DFT results

According to DFT (r2SCAN), the (11-20) surface of NiAl (space group R-3m) (8.2 Å film) has a surface energy of 1.9 J/m².
At the PET-MAD-S 1.6+D3(BJ) (machine-learned potential) level, the (11-20) surface of Ag2BrI (space group R3m) (6.7 Å film) shows a surface energy of 0.2 J/m².